- LiSc₄O₅ (space group I4/m, No. 87): r2SCAN calculated energy gap 0.00 eV
- Sr2MgP2 (space group Cmc21): HSE06 calculated direct band gap 2.21 eV, calculated E_g^SOC 1.96 eV